## tetragonal CsTaAs₂ (I-42d)
DFT (r2SCAN) results
remark: without LO-TO splitting
maximum zone-center phonon frequency (no LO-TO splitting): 320 1/cm

## tetragonal Sr₂PdAgN (P4/mmm)
HSE03 results
remark: without LO-TO splitting
maximum zone-center phonon frequency (no LO-TO splitting): 580 1/cm